Computed values

Calculations on one Li atom on free-standing monolayer 1H-WSe2 with O in place of one Se of the upper face (where it lands from below) with r²SCAN+rVV10 (remark: this method missed its lab check) yield a height above the sheet's mid-plane of -3.17 Å.
Calculations on dissociative electron attachment to gas-phase CuBr2 yielding CuBr⁻ + Br with B2GP-PLYP-D3(BJ)//ωB97X-D3(BJ) (remark: not checked against measurements; the double hybrid and the other functionals disagree) yield a thermochemical threshold energy at 0 K of -0.05 eV.
Calculations on Fd-3m Si_(1−x)N_x with x = 1.56% (7.7×10²⁰ substitutional N atoms per cm³) (periodic impurity array (q = 0), undoped r2SCAN latt. params., site sym. 3m, w/o SOC) with DFT-r2SCAN (remark: not checked against measurements; another form is close in energy, and other methods may prefer it) yield a magnetic moment per dopant of 1 μB, a magnetic moment on N of 0.06 μB and a magnetic moment on N's neighbors of 0.23 μB.
Calculations on an O atom (bonded to C and Si, and to Mo of the surface) of intact adsorbed SiMe3(OMe) on pristine Mo(110) (surface coverage 0.89 nm⁻²) with PBEsol ΔSCF on r²SCAN+rVV10 geometries (remark: its lab check passed, but had no case like this) yield a core-level O 1s binding energy (from the Fermi level, calibrated to one measured line) of 533.06 eV.
Calculations on a Si atom occupying a Ga lattice site next to a missing Ga atom in InGaZnO4 (P2/m, No. 10) (Ga and Zn ordered in rows, charge -1, spin 1/2, about C1 symmetry, nucleus: Zn with 4 O at 1.97 to 2.00 Å, 2.0 Å from the atom with the most spin) with PBEsol on HSE06 geometries (remark: this charge is never the stable one; the isotropic part lacks core polarization) yield an isotropic ⁶⁷Zn hyperfine coupling a of -13.7 MHz and an axial ⁶⁷Zn hyperfine coupling b (A∥ = a + 2b) of -2.68 MHz.
With rev-vdW-DF2//r²SCAN+rVV10, we obtain for the reaction BuCHCH2 → C6H11* + H* (by C-H scission; BuCHCH2 = 1-hexene) on bare Ru(0001) surface (supercell area of 1.01 nm²) (remark: not checked against measurements) a reaction energy (from the separated reactants to the adsorbed products) of -2.10 eV.
Calculations on the gas-phase reaction W(CO)5(PMe3) → W(CO)4(PMe3) + CO with r²SCAN-D4//PBE0-D3(BJ) (remark: this method missed its lab check) yield a bond dissociation enthalpy at 298 K of 207.4 kJ/mol.
With r²SCAN on HSE06 geometries, we obtain for an As atom occupying an O lattice site in monoclinic ZrO2 (charge 0, spin 1/2, on the O site with 3 Zr at a mean 2.09 Å, about C1 symmetry, nucleus: O with 3 Zr at 2.03 to 2.29 Å, 2.62 Å from the atom with the most spin) (remark: this charge is never the stable one; in a test radical the isotropic part was over 25% off the all-electron value) an isotropic ¹⁷O hyperfine coupling a of -24.7 MHz and an axial ¹⁷O hyperfine coupling b (A∥ = a + 2b) of -12.0 MHz.
With r²SCAN ΔSCF on r²SCAN+rVV10 geometries, we obtain for a C atom (bonded to 3 H and C) of intact adsorbed EtOH on bare cubic TaN(100), distorted (coverage 0.65 per nm²) (remark: its lab check passed, but had no case like this; the thin slab distorts; the surface is metastable, as it has a lower form; the slab is probably too thin, so it may be 0.4 eV off; the hole is probably overscreened in this small cell) a core-level C 1s binding energy (from the Fermi level, calibrated to one measured line) of 286.49 eV.
Calculations on the reaction [C4H9N]H* + HfCp(NMe2)3 → [C4H9N]Hf(C5H5)(NMe2)2* + HNMe2 (HfCp(NMe2)3 = (cyclopentadienyl)tris(dimethylamido)hafnium) at a full inhibitor layer of butylamine (bound by BuNH2 + OH* → C4H10N* + H2O; 4.2 per nm²) on amorphous HfO2 surface with an OH density of 6.7 nm⁻² (supercell area of 1.19 nm²) with HSE06-D3(BJ)//r²SCAN+rVV10 (remark: not checked against measurements; one patch of a glass that a learned potential made) yield a reaction energy (from the separated reactants to the adsorbed products) of 1.55 eV and a reaction energy (from the separated reactants to the separated products) of 1.01 eV.
With CCSD(T)//ωB97X-D3(BJ), we obtain for gaseous TeMe2 (name: dimethyltellurium) (remark: not checked against measurements) a vertical ionization energy of 7.85 eV and an adiabatic ionization energy of 7.83 eV.
With PBEsol on HSE06 geometries, we obtain for a Ti atom occupying a Hf lattice site in HfZrO4 (Pc, No. 7) (polar orthorhombic phase, Hf and Zr in alternate (001) planes, charge -2, spin 1, about C1 symmetry, nucleus: Zr with 7 O at 2.05 to 2.34 Å, 3.38 Å from the atom with the most spin) (remark: not checked against measurements) a quadrupole coupling eQVzz/h of ⁹¹Zr of 18.1 MHz.
Calculations on rocksalt-structured AlN with substitutional B at a cation fraction of 8.33% (zero pressure, one Al44B4N48 SQS) with HSE06 on r²SCAN+rVV10 geometries (remark: the same calculation in r2SCAN+rVV10 missed its lab check) yield an energy relative to the wurtzite phase of 383.4 meV per formula unit.
Calculations on an isolated slab of 14 cation layers cleaved from bulk α-Al2O3 (corundum, R-3c) along the (01-12) plane (Miller indices referred to a 4.8 × 4.8 × 13.0 Å cell, clean surface) with r²SCAN+rVV10 (remark: not checked against measurements) yield a mean cation Bader charge in cation layer 1 (counted from the surface, mean of both faces) of 2.50 e, a mean cation Bader charge in cation layer 2 (counted from the surface, mean of both faces) of 2.51 e, a mean cation Bader charge in cation layer 3 (counted from the surface, mean of both faces) of 2.52 e, a mean cation Bader charge in cation layer 4 (counted from the surface, mean of both faces) of 2.52 e, a mean cation Bader charge in cation layer 5 (counted from the surface, mean of both faces) of 2.52 e and a mean cation Bader charge in cation layer 6 (counted from the surface, mean of both faces) of 2.52 e.
With PBE0-D3(BJ)/SMD//B3LYP-D4, we obtain for the aqueous cleavage of the B-N bond of B(OH)2-NHBH2 (a cluster model of boron nitride) by F⁻ (associative pathway, 3 additional explicit waters, etchant concentration 1 mol/L) (remark: this method missed its lab check) a Gibbs energy of the reactant complex relative to the separated reactants (25 °C) of 20.9 kJ/mol, a Gibbs energy of the first transition state relative to the separated reactants (B-F forms, 25 °C) of 54.6 kJ/mol, a Gibbs energy of the intermediate relative to the separated reactants (adduct, 25 °C) of 30.4 kJ/mol, a Gibbs energy of the second transition state relative to the separated reactants (B-N breaks and H transfer, 25 °C) of 112.6 kJ/mol and a Gibbs energy of the product complex relative to the separated reactants (25 °C) of -4.1 kJ/mol.
With HISS + transition-state theory with a kT/h prefactor, we obtain for a Si dangling bond (backed by two Si and one Ge, a centre of the Pb family) near the interface of SiO2 on biaxially strained Si0.75Ge0.25(001) (in-plane lattice constant of Si) (0.9 Å into the Si0.75Ge0.25 from interface 1, total charge 0, reaction: Si-H + HF → Si-F + H2) (remark: one path at one site in one model; not checked against measurements) a log10 of the zero-point-corrected forward rate per second (at 125 °C) of -7.7 and a log10 of the zero-point-corrected forward rate per second (at 400 °C) of 0.9.
Calculations on the gas-phase proton-transfer reaction ZrCl4 + CH3OH → Zr(CH3O)Cl3 + HCl with transition-state theory with Eckart tunneling on ωB97M-V//ωB97X-D3(BJ) (remark: this method missed its lab check on rates) yield a log10 of the reaction probability per collision (100 °C, high-pressure limit) of -4.7, a log10 of the reaction probability per collision (200 °C, high-pressure limit) of -4.6, a log10 of the reaction probability per collision (300 °C, high-pressure limit) of -4.6 and a log10 of the reaction probability per collision (400 °C, high-pressure limit) of -4.6.
With HSE06 + Boltzmann transport with a constant mean free path, we obtain for ScNi4Sn (F-43m) (r2SCAN structure) (remark: the same calculation in r2SCAN missed its lab check) an ordinary weak-field Hall coefficient at 295 K (negative if electron-like) of 1.62 ×10⁻¹⁰ m³/C.
With LDA on r²SCAN+rVV10 geometries, we obtain for a freestanding ZrO2 membrane with (101) faces and 6 cation layers, derived from the tetragonal P42/nmc polymorph (indexed using lattice constants 3.6 × 3.6 × 5.2 Å, uncoated, 1 V_O and 1 Zr-site Sr per lateral cell of 45 Å², dopants confined to the second cation plane from the top) (remark: not checked against measurements) a solution energy (taking up rock-salt SrO and giving off monoclinic ZrO2) of -0.595 eV per Sr and a change on doping in the vacuum-level step (face near the dopants minus far face) of -0.79 eV.
Calculations on the reaction Cu(P(CH3)3)(acac)* → Cu(P(CH3)3)* + acac* on Cu(111) (acac: acetylacetonate) with rev-vdW-DF2 (remark: this method puts whole depositions too far uphill) yield a reaction energy (each species adsorbed separately) of 0.33 eV.
Calculations on F_O in amorphous In-Ga-Zn-O (In:Ga:Zn = 1:3:6) (oxygen position formerly bound to two zinc atoms at 1.92 and 1.97 Å, gallium at 2.03 Å and indium at 2.23 Å) with DFT-r2SCAN (remark: a learned potential made the glass; not checked against measurements; one site in one model; the ion has left its site, so it's more like an interstitial near a neutral vacancy; a lower form of another sort isn't counted) yield a transition level below conduction band (+1/-1) of -0.57 eV.
With RPBE-D3//r²SCAN+rVV10, we obtain for ZrCp(NMe2)3 adsorbed on hydroxylated wurtzite ZnO(10-10), with 3.0 terminal OH, 3.0 bridging OH and 3.0 H2O per nm² (undissociated, 0.75 molecules/nm²) (remark: not checked against measurements; at best metastable, as a reacted form is lower in r2SCAN+rVV10) an adsorption energy (negative if bound) of -0.93 eV.
Calculations on the gas-phase reaction SiCl3(CH2CH2CH3) + SiH3OSiOSiH3 → SiCl(OSiH3)2(SiCl2(CH2CH2CH3)) (second reactant: a molecular model of a twofold Si, which is a silylene; surface modeled: silica) with ωB97M-V//ωB97X-D3(BJ) (remark: not checked against measurements) yield a reaction enthalpy at 298 K of -133.9 kJ/mol, a Gibbs energy of reaction at 100 °C and 1 bar of -62.7 kJ/mol, a Gibbs energy of reaction at 200 °C and 1 bar of -42.5 kJ/mol, a Gibbs energy of reaction at 300 °C and 1 bar of -22.3 kJ/mol and a Gibbs energy of reaction at 400 °C and 1 bar of -2.0 kJ/mol.
Calculations on Ni in an interstitial position in Mo2C (Pbcn, No. 60) with RPBE on r²SCAN geometries (remark: not checked against measurements) yield a solution energy (against bulk Ni) of 3.18 eV.
With DD-PBE0 on HSE06 geometries, we obtain for B on Si's site in α-quartz SiO2 (P3221) (charge 0, spin 1/2, about C1 symmetry, nucleus: Si with 4 O at 1.61 Å, 4.14 Å from the atom with the most spin) (remark: the isotropic part lacks core polarization) an isotropic ²⁹Si hyperfine coupling a of -0.72 MHz and an axial ²⁹Si hyperfine coupling b (A∥ = a + 2b) of -0.32 MHz.
Calculations on a Zn atom (bonded to 4 O at 1.91 to 2.15 Å) in amorphous mixed oxide of indium, gallium and zinc in the atomic proportions 3:1:2 (quenched sample no. 2, free of defects) with DFT-r2SCAN (remark: such values missed their lab check; a learned potential made the glass) yield a quadrupole coupling C_Q of ⁶⁷Zn of 27.4 MHz and a field-gradient asymmetry η of 0.84.
With CCSD(T)//ωB97X-D3(BJ), we obtain for the gas-phase ligand exchange MoF6 + SiH(CH3)3 → MoHF5 + SiF(CH3)3 (remark: not checked against measurements) a reaction enthalpy at 298 K of -45.0 kJ/mol.
Calculations on a free-standing (100) slab, 1.16 nm thick, of Ir (Fm-3m, No. 225) (6 layers of atoms, upper face decorated with ordered hydrogen adatoms (6.7 nm⁻²), J ∥ [001], T = 300 K) with DFT-r2SCAN (remark: not checked against measurements) yield a ballistic conductance per width (Fermi level shifted by -0.2 eV) of 21.6 G₀/nm, a ballistic conductance per width (Fermi level shifted by -0.1 eV) of 20.4 G₀/nm, a ballistic conductance per width (Fermi level shifted by +0.1 eV) of 20.9 G₀/nm and a ballistic conductance per width (Fermi level shifted by +0.2 eV) of 21.1 G₀/nm.
Calculations on the etch step (*N)3Si(NH2) + HF(g) → (*N)3SiF + NH3(g) (HF replacing NH2) on β-Si3N4(10-10) slab capped with 4.5 NH2/nm² and 4.5 NH/nm² (in-plane cell area of 1.32 nm²) with rev-vdW-DF2//r²SCAN+rVV10 (remark: r2SCAN+rVV10 missed its lab check on barriers; a higher saddle may lie on the way; the saddle covers only a later part of the step; the saddle covers only part of the step) yield a reverse barrier (from the adsorbed products) of 1.54 eV.
Calculations on a Co atom (in C10H9Co2O4; bonded to 4 C and Co, and to 2 Al and 2 Ru of the surface) of reacted dicobalt hexacarbonyl tert-butylacetylene (split into C10H9Co2O4 (on Al and Ru), 2 × CO (on Ru) and H (on Ru)) on clean RuAl(110) surface (surface coverage 1.00 nm⁻²) with RPBE ΔSCF on r²SCAN+rVV10 geometries (remark: its lab check passed, but had no case like this; its calibration, in a metal, may not carry over; other products may be lower; less sure for a transition metal in a compound) yield a core-level Co 2p3/2 binding energy (from the Fermi level, calibrated to one measured line) of 779.03 eV.
With ωB97M-V//r²SCAN+rVV10, we obtain for the reaction OH* + EtSH → SEt* + H2O (surface group's replacement) on β-Ga2O3(010), hydroxylated, terminal OH 5.8 nm⁻², bridging OH 5.8 nm⁻² (surface supercell of 1.37 nm²) (remark: not checked against measurements) an adsorption energy before reaction (negative if bound) of -0.74 eV, a reaction energy (from the separated reactants to the separated products) of -0.21 eV, a reaction energy (from the separated reactants to the separated products, at the best site found) of -0.34 eV, a reaction energy (from the separated reactants to the adsorbed products, before desorption) of -0.78 eV and a desorption energy of the gaseous product of 0.56 eV.
With r²SCAN+rVV10, we obtain for Sn-doped polar orthorhombic HfO2 (Pca2₁) with Sn on 6.25% of cation sites (film orientation (001), +2% biaxial strain, Hf30Sn2O64 simulation cell, one quasi-random structure) an effective coordination number of Sn of 6.0, a mean bond length of Sn of 2.099 Å, an effective coordination number of Hf of 6.6, a mean bond length of Hf of 2.140 Å, an effective coordination number of O of 3.3 and a mean bond length of O of 2.138 Å.